Computed values

Within PBEsol, AuNi4Ti (F-43m) (at a pressure of 10 GPa) is found to have a R at 589 nm of 60.19 %, an optical constant n at 589 nm of 2.934, an extinction coefficient k at 589 nm of 3.742, an optical constant n at 193 nm of 1.225 and an extinction coefficient k at 193 nm of 1.724. Within r2SCAN, InNi2 (Cmcm) (under uniaxial strain of -1.5% in the [100] direction) is found to have a R at 589 nm of 55.31 %, an optical constant n at 589 nm of 1.854, an extinction coefficient k at 589 nm of 2.906, an optical constant n at 193 nm of 1.405 and an extinction coefficient k at 193 nm of 2.280.